Computed values

When an unsupported 6-cation-layer ZrO<sub>2</sub> (110) slab cleaved from the tetragonal P42/nmc phase (indices for (a, b, c) = (3.6, 3.6, 5.2) Å, 2 NH<sub>3</sub>(ads) per 26 Å² on each side) is calculated with HSE06 on r2SCAN+rVV10 geometries (remark: not checked against measurements; it may have no barrier to the lower form; sensitive to the arrangement of H; only metastable; the k-mesh can miss a band edge), the VBM depth below the mean vacuum level of the two faces is 5.62 eV, the E<sub>vac</sub> − E<sub>CBM</sub> averaged over both faces is 0.66 eV and the calculated bandgap energy (counting any surface states) is 4.97 eV.

We ran r2SCAN+rVV10 on a freestanding (111)-oriented monoclinic HfO<sub>2</sub> (P21/c) thin film with a thickness of 8 cation layers (relaxed in-plane lattice parameters, as-cut surface areas, clean surfaces) (remark: not checked against measurements; the k-mesh can miss a band edge) and found that its VBM depth below the mean vacuum level of the two faces is 7.22 eV, its E<sub>vac</sub> − E<sub>CBM</sub> averaged over both faces is 2.79 eV and its calculated bandgap energy (counting any surface states) is 4.43 eV.